* Y3Sc4N7 (No. 8): DFT-PBE mean atomic volume 13 Å3/atom
* WTeO6 (No. 225): DFT-PBEsol mean atomic volume 14 Å3/atom
* Ru6Ir (P-3m1): PW91 mean atomic volume 14 Å3/atom
* Cd2Hg3S3Se2 (No. 160): MACE-MPA-0 (machine-learned potential) mean atomic volume 28 Å3/atom